[GGA-PBE] Ga2CS (R3m, No. 160): C13 = 27.33 GPa, C33 = 101.2 GPa, C44 = 32.53 GPa, ν (Hill average) = 0.229, polycrystalline longitudinal elastic wave velocity vl = 5.542 km s⁻¹, polycrystalline shear wave velocity = 3.286 km s⁻¹
[r2SCAN+D3(BJ)] strontium gallium nitride Sr6GaN5 (P6_3/mcm, No. 193): C13 = 31.51 GPa, C33 = 136.2 GPa, C44 = 20.87 GPa, ν (Hill average) = 0.297, polycrystalline longitudinal elastic wave velocity vl = 4.995 km s⁻¹, polycrystalline shear wave velocity = 2.683 km s⁻¹
[GGA-PBEsol] ordered LiTa0.5Nb0.5O3 (R-3, No. 148): C13 = 104.9 GPa, C33 = 285.4 GPa, C44 = 111.3 GPa, ν (Hill average) = 0.227, polycrystalline longitudinal elastic wave velocity vl = 6.833 km s⁻¹, polycrystalline shear wave velocity = 4.062 km s⁻¹
[GGA-PBEsol] ordered InGa0.5Al0.5S3 (P-6m2, No. 187): C13 = 48.34 GPa, C33 = 152.5 GPa, C44 = 40.07 GPa, ν (Hill average) = 0.338, polycrystalline longitudinal elastic wave velocity vl = 5.429 km s⁻¹, polycrystalline shear wave velocity = 2.686 km s⁻¹
[GGA-PBE] silver thallium selenide AgTlSe2 (P3m1, No. 156): C13 = 24.51 GPa, C33 = 58.86 GPa, C44 = 7.59 GPa, ν (Hill average) = 0.387, polycrystalline longitudinal elastic wave velocity vl = 2.825 km s⁻¹, polycrystalline shear wave velocity = 1.215 km s⁻¹
[PBE+D3(BJ)] ordered In0.5Ga0.5Se (P6_3mc, No. 186): C13 = 10.42 GPa, C33 = 61.67 GPa, C44 = 10.02 GPa
[GGA-PBE] WP (I41md): C13 = 169.2 GPa, C33 = 329.6 GPa, C44 = 113.1 GPa, ν (Hill average) = 0.286, polycrystalline longitudinal elastic wave velocity vl = 5.746 km s⁻¹, polycrystalline shear wave velocity = 3.145 km s⁻¹
[GGA-PBEsol] bct Sn (I4/mmm): C13 = 52.89 GPa, C33 = 78.16 GPa, C44 = 13.88 GPa, ν (Hill average) = 0.390, polycrystalline longitudinal elastic wave velocity vl = 3.129 km s⁻¹, polycrystalline shear wave velocity = 1.328 km s⁻¹ [expt.: Sn (I41/amd): longitudinal speed of sound = 3380 m/s (293 K), transverse speed of sound = 1.67 km/s (293 K, isotropic solid); Sn (tetragonal, I41/amd): Poisson's ratio = 0.33 (298 K)]
[GGA-PBEsol] ordered Sc0.5In0.5N (P-4m2, No. 115): C13 = 122.8 GPa, C33 = 167.0 GPa, C44 = 60.95 GPa, ν (Hill average) = 0.358, polycrystalline longitudinal elastic wave velocity vl = 6.176 km s⁻¹, polycrystalline shear wave velocity = 2.902 km s⁻¹
[GGA-PBEsol] strontium lead selenide SrPbSe2 (R-3m, No. 166): C13 = 38.17 GPa, C33 = 74.95 GPa, C44 = 41.55 GPa, ν (Hill average) = 0.263, polycrystalline longitudinal elastic wave velocity vl = 3.668 km s⁻¹, polycrystalline shear wave velocity = 2.079 km s⁻¹
[LDA] magnesium cadmium mercury telluride MgCdHgTe3 (P3m1, No. 156): C13 = 32.40 GPa, C33 = 66.21 GPa, C44 = 10.42 GPa, ν (Hill average) = 0.371, polycrystalline longitudinal elastic wave velocity vl = 3.232 km s⁻¹, polycrystalline shear wave velocity = 1.465 km s⁻¹
[LDA] potassium thallium chloride KTlCl2 (P-3m1, No. 164): C13 = 22.53 GPa, C33 = 45.32 GPa, C44 = 17.36 GPa
[GFN1-xTB (tight binding)] gold copper chloride AuCu5Cl6 (R3, No. 146): C13 = 48.34 GPa, C33 = 81.39 GPa, C44 = 8.57 GPa
[GGA-PBE] Be3MgS2Te2 (R3m, No. 160): C13 = 30.83 GPa, C33 = 129.9 GPa, C44 = 28.98 GPa
[GFN1-xTB (tight binding)] ordered CuCl0.5Br0.5 (P3m1, No. 156): C13 = 43.45 GPa, C33 = 82.84 GPa, C44 = 9.70 GPa
[GGA-PBEsol] zinc silicon nitride (P3m1, No. 156): C13 = 90.85 GPa, C33 = 401.6 GPa, C44 = 73.00 GPa, ν (Hill average) = 0.281, polycrystalline longitudinal elastic wave velocity vl = 8.006 km s⁻¹, polycrystalline shear wave velocity = 4.421 km s⁻¹
[GGA-PBEsol] LuTaO4 (I41/amd): C13 = 92.03 GPa, C33 = 274.4 GPa, C44 = 7.01 GPa, ν (Hill average) = 0.412
[r²SCAN] W2SiC (P4/mmm, No. 123): C13 = 131.1 GPa, C33 = 506.0 GPa, C44 = 46.92 GPa, ν (Hill average) = 0.346, polycrystalline longitudinal elastic wave velocity vl = 5.380 km s⁻¹, polycrystalline shear wave velocity = 2.611 km s⁻¹
[GGA-PBE] HfSiC2 (P3m1, No. 156): C13 = 98.72 GPa, C33 = 334.8 GPa, C44 = 15.11 GPa, ν (Hill average) = 0.366
[GGA-PBEsol] ordered CdS0.5Se0.5 (P-4m2, No. 115): C13 = 50.74 GPa, C33 = 69.18 GPa, C44 = 23.63 GPa, ν (Hill average) = 0.369, polycrystalline longitudinal elastic wave velocity vl = 3.872 km s⁻¹, polycrystalline shear wave velocity = 1.766 km s⁻¹
[GGA-PBEsol] B2Te5 (I4/m): C13 = 10.95 GPa, C33 = 114.2 GPa, C44 = 21.11 GPa, ν (Hill average) = 0.151, polycrystalline longitudinal elastic wave velocity vl = 3.157 km s⁻¹, polycrystalline shear wave velocity = 2.024 km s⁻¹
[GGA-PBEsol] ordered Mg0.5Cd0.5Te0.25Se0.75 (R3m, No. 160): C13 = 32.06 GPa, C33 = 73.62 GPa, C44 = 12.09 GPa, ν (Hill average) = 0.359, polycrystalline longitudinal elastic wave velocity vl = 3.761 km s⁻¹, polycrystalline shear wave velocity = 1.765 km s⁻¹
[GGA-PBE] SiZrCN (P4/mmm, No. 123): C13 = 83.75 GPa, C33 = 313.0 GPa, C44 = 101.9 GPa, ν (Hill average) = 0.208, polycrystalline longitudinal elastic wave velocity vl = 8.706 km s⁻¹, polycrystalline shear wave velocity = 5.284 km s⁻¹
[GGA-PBE] Li3VTe3S (R3m, No. 160): C13 = 7.43 GPa, C33 = 12.96 GPa, C44 = 6.81 GPa
[LDA] indium gallium aluminum phosphide InGaAlP3 (P3m1, No. 156): C13 = 43.51 GPa, C33 = 161.5 GPa, C44 = 38.53 GPa, ν (Hill average) = 0.271, HV (empirical estimate) = 6.671 GPa, polycrystalline longitudinal elastic wave velocity vl = 5.986 km s⁻¹
[r²SCAN] wurtzite aluminum arsenide: C13 = 35.34 GPa, C33 = 162.6 GPa, C44 = 36.09 GPa, ν (Hill average) = 0.259, HV (empirical estimate) = 6.648 GPa, polycrystalline longitudinal elastic wave velocity vl = 6.046 km s⁻¹ [expt.: AlAs (F-43m): Poisson's ratio = 0.27, longitudinal speed of sound = 5.7 km/s (approximate, derived from GaAs/AlAs superlattice line frequencies with elastic model, along growth axis, Raman folded acoustic phonons); AlAs (zincblende, F-43m): Vickers hardness = 5 GPa]
[PBE+D3(BJ)] Al2SeS (R3m): C13 = 9.45 GPa, C33 = 36.33 GPa, C44 = 9.32 GPa
[GGA-PBEsol] CoAl2 intermetallic (I4/mmm, No. 139): C13 = 117.5 GPa, C33 = 211.2 GPa, C44 = 148.5 GPa, ν (Hill average) = 0.299
[GGA-PBE] Y2PtZn (P4/mmm): C13 = 54.30 GPa, C33 = 107.9 GPa, C44 = 37.51 GPa, ν (Hill average) = 0.299, polycrystalline longitudinal elastic wave velocity vl = 3.934 km s⁻¹, polycrystalline shear wave velocity = 2.108 km s⁻¹
[GGA-PBEsol] SnSiC2 (P63mc): C13 = 64.77 GPa, C33 = 416.9 GPa, C44 = 90.46 GPa
[GGA-PBE] yttrium aluminum nitride YAlN2 (R-3m, No. 166): C13 = 86.54 GPa, C33 = 403.9 GPa, C44 = 97.55 GPa, ν (Hill average) = 0.298, polycrystalline longitudinal elastic wave velocity vl = 7.644 km s⁻¹, polycrystalline shear wave velocity = 4.101 km s⁻¹
[vdW-DF] LiNiO2 (P4/mmm): C13 = 83.06 GPa, C33 = 382.8 GPa, C44 = 101.3 GPa, ν (Hill average) = 0.261, polycrystalline longitudinal elastic wave velocity vl = 7.409 km s⁻¹, polycrystalline shear wave velocity = 4.215 km s⁻¹